Simulation summary

a-InGaZnO₄ (cooling rate 270 K/ps), O atom (neighbours Ga at 1.89 Å (which has 5 O), Zn at 2.20 Å (4 O), In at 2.20 Å (6 O), In at 2.21 Å (5 O), Zn at 2.47 Å (4 O); 2.78 Å from the defect) at an O vacancy holding one H (charge +1; as H on metal; the missing O was bonded to 2 In and 2 Zn; nearest metals Zn at 1.7 Å, Zn at 2.0 Å, In at 2.1 Å, In at 3.0 Å and In at 3.5 Å) / r²SCAN (remark: such values missed their lab check; a learned potential made the glass) / quadrupole coupling C_Q of ¹⁷O: -1.49 MHz / field-gradient asymmetry η: 0.60